Cu2Mg11Zn15Te27 [R3m]; r²SCAN; shear modulus 19 GPa; Young's modulus 50 GPa
Ge11Se20F4 [#81]; r²SCAN+rVV10; formation energy -0.6 eV per atom
Ag5CuV2O8 [#1], gap: HSE06, wavelength: 589, thickness: 500; r²SCAN with independent particles and HSE06's gap, where absorption reaches 1 per μm (remark: by direct transitions alone, 0.41 eV above the indirect gap); photon energy at which absorption reaches 1 per μm 2.30 eV
MgHf2N3 [Pnma], (102) surface; r²SCAN; work function 2.1 eV